| formula | space group | system | theory | remark | result |
|---|---|---|---|---|---|
| W (111) (Pm3̄n)/cubic ZrO₂ (111) stack | - | - | r2SCAN+rVV10 | this method failed a lab check: work of separation | work per unit area to separate the interface into two free surfaces 2.79 J/m2 |
| Pm-3m Ti3AlN(100) on Fm-3m Li2Te(111), fit 2 | - | - | r2SCAN+rVV10 | - | shortest distance across the interface 2.64 Å; interface dipole potential step ΔV 1.93 eV |
| tetragonal ThOS (001)/cubic GaP (100) stack | - | - | r2SCAN+rVV10 | - | work per unit area to separate the interface into two free surfaces 0.909 J/m2; shortest distance across the interface 2.58 Å; interface dipole potential step ΔV -0.0999 eV |
| InSe (0001) (P6₃/mmc)/cubic BaZrO₃ (100) | - | - | r2SCAN+rVV10 with HSE06 band edges | - | valence-band edge of InSe above that of BaZrO₃ 0.629 eV; conduction-band edge of InSe above that of BaZrO₃ -2.93 eV |
| HfO₂/Mo₃Ru interface | - | - | DFT-r2SCAN | a learned potential made the glass; this method failed a lab check: effective work function on HfO₂ | eWF 3.89 eV |
| tetragonal MoO₂ (101)/tetragonal TeO₂ (100) stack | - | - | r2SCAN+rVV10 | this method failed a lab check: work of separation | work per unit area to separate the interface into two free surfaces 1.25 J/m2 |
| 1L-In2Se3-tet/1L-GeS | - | - | r2SCAN+rVV10 with HSE06 band edges | - | conduction-band edge of In₂Se₃-tet above that of GeS -0.894 eV |
| ordered Ga₀.₅Al₀.₅P | P4̄m2 | (100)-oriented surface | r2SCAN+rVV10 | - | surface energy γ 1.12 J/m2 |
| Pnma Ca2Ge(001) on R-3m KPrO2(10-14) | - | - | r2SCAN+rVV10 with HSE06 band edges | 4f levels left out | valence-band edge of Ca₂Ge above that of KPrO₂ 4.01 eV; conduction-band edge of Ca₂Ge above that of KPrO₂ -0.325 eV |
| hexagonal Pr (0001)/rhombohedral Ba₃V₂O₈ (0001) stack | - | - | r2SCAN+rVV10 | this method failed a lab check: work of separation | work per unit area to separate the interface into two free surfaces 0.760 J/m2 |
| orthorhombic PdGe (101)/hexagonal Ru (101̄0) stack | - | - | r2SCAN+rVV10 | - | work per unit area to separate the interface into two free surfaces 3.81 J/m2; shortest distance across the interface 2.38 Å; contact potential difference 0.00844 eV |
| KₓAg₁₋ₓNbO₃ (x = 0.5)/BiLuO₃ heterojunction, (001) orientation, at the in-plane lattice constant of PrScO₃ | - | - | a dielectric-dependent hybrid + SOC | this method failed a lab check: barrier for electrons | conduction-band edge of BiLuO₃ above that of K₀.₅Ag₀.₅NbO₃ 1.66 eV |